Simulation summary

With r2SCAN+rVV10, we obtain for the band of the symmetric B-H stretch of BH2 bonded to Si (one mode per cell) at the reacting site after the step BH3(g) → BH2* + H* (at an adatom and the nearest rest atom (bare Si and bare Si)) on clean Si(111)-2×2 with adatoms (slab model with a cell area of 1.5 nm²) (remark: not checked against measurements; this method's intensities are noisy on Si and Ge, and weak ones by twofold or more; the product may have lower forms) an infrared intensity per cell for polarization perpendicular to the surface of 17 km/mol.